Calculated properties

Pd₂₁Rh₃Y₈ in P6̄m2, hexagonal was studied in r²SCAN, where its modulus of rigidity equals 54 GPa and its Young's modulus equals 145 GPa.
La3GdW6O24 in P1 was studied in r²SCAN, where its modulus of rigidity equals 31 GPa and its Young's modulus equals 81 GPa.
Ru₂CuO₆ in P321, trigonal was studied in r²SCAN, where its modulus of rigidity equals 106 GPa and its Young's modulus equals 277 GPa.
Within r2SCAN+rVV10, Y4GaSe8 in F-43m is found to have a modulus of rigidity of 13 GPa and a Young's modulus of 36 GPa.